hexagonal CdS (cadmium sulfide) (P6<sub>3</sub>mc)
functional: PBE
directionally averaged hole effective mass (harmonic mean): 0.309 m_e
observed: CdS (wurtzite, zincblende): hole mass = 0.8 m_e (300 K)

orthorhombic InGa<sub>4</sub>P<sub>5</sub> (indium gallium phosphide) (Imm2), under uniaxial strain of +4.5% in the [100] direction
functional: WC
directionally averaged hole effective mass (harmonic mean): 0.163 m_e

Al2O3 (Pna21)
functional: PBE
remark: doubtful
directionally averaged hole effective mass (harmonic mean): 5.392 m_e

RbBr2I (P4/mmm)
functional: PBEsol
remark: doubtful
directionally averaged hole effective mass (harmonic mean): 0.145 m_e